DFT results

amorphous SiO₂ film surface with an areal OH density of 4.1/nm², reaction [CHO2]* + Ru(tmm)(CO)3 → [CHO2]Ru(tmm)(CO)2* + CO (Ru(tmm)(CO)3 = tricarbonyl(trimethylenemethane)ruthenium) at a full inhibitor layer of HCOOH (bound by HCOOH + OH* → CHO2* + H2O; 4.1 per nm²), 10 Pa gas pressure, 1.45 nm² cell | transition-state theory on optB88-vdW//r2SCAN+rVV10 (remark: not checked against measurements; an unconfirmed saddle; one patch of a glass that a learned potential made; the separated products may be too high; the slab has a lower form; with estimated vibrations) | log10 of the net rate per site in s⁻¹, ignoring competing reactions (150 °C): -16.6 | log10 of the net rate per site in s⁻¹, ignoring competing reactions (250 °C): -13.8 | log10 of the net rate per site in s⁻¹, ignoring competing reactions (350 °C): -11.8